Simulation summary

With r²SCAN, we obtain for L12 Pt3Ag in Pm-3m, cubic a states at the Fermi level per eV per atom of its element (Pt 5d) of 0.90 and a states at the Fermi level per eV per atom of its element (Ag 4d) of 0.12.